low-density amorphous InGaZnO4 (4.75 g/cm³), Zn atom (bonded to 4 O; 2.57 Å from the defect) at interstitial H (charge +1; as a hydroxyl; nearest metals Zn at 2.5 Å, In at 2.6 Å, Zn at 2.6 Å, In at 2.8 Å and In at 3.0 Å) by HSE06 on r2SCAN geometries (remark: such values missed their lab check; a learned potential made the glass) => zinc-67 quadrupolar coupling C_Q -24.1 MHz